DFT results

compound  method  remark  result
melt-quenched amorphous HfTiTaOx (Hf:Ti:Ta = 86:9:5)  r2SCAN with HSE06's shift  a learned potential made the glass  calculated optical band gap (Tauc) 4.52 eV; optical constant n at 633 nm 2.130
melt-quenched amorphous HfTaZrSiOx (Hf:Ta:Zr:Si = 27:27:24:22)  r2SCAN with HSE06's shift  a learned potential made the glass  calculated optical band gap (Tauc) 5.01 eV; optical constant n at 633 nm 1.997
amorphous Sn70Al30 oxide  r2SCAN with HSE06's shift  a learned potential made the glass  calculated optical band gap (Tauc) 2.82 eV; optical constant n at 633 nm 1.968
melt-quenched amorphous Si-Al-B-O-N (cation ratio Si:Al:B = 75:19:6, N/(N+O) = 0.4)  r2SCAN with HSE06's shift  a learned potential made the glass  calculated optical band gap (Tauc) 5.32 eV; optical constant n at 633 nm 1.736
melt-quenched amorphous Ge–Te–Se (48 at.% Ge, 32 at.% Te and 20 at.% Se)  r2SCAN with HSE06's shift  a learned potential made the glass; this method failed a lab check: Tauc gap, between like materials  calculated optical band gap (Tauc) 0.437 eV
melt-quenched amorphous lanthanum aluminum oxide (La0.83Al0.17O1.5)  r2SCAN with HSE06's shift  a learned potential made the glass  calculated optical band gap (Tauc) 5.06 eV; optical constant n at 633 nm 2.033
melt-quenched amorphous ZrBaAlOx (Zr:Ba:Al = 75:14:11)  r2SCAN with HSE06's shift  a learned potential made the glass  calculated optical band gap (Tauc) 5.22 eV; optical constant n at 633 nm 2.080
amorphous Al58Ti42 oxide  r2SCAN with HSE06's shift  a learned potential made the glass  calculated optical band gap (Tauc) 4.22 eV; optical constant n at 633 nm 2.012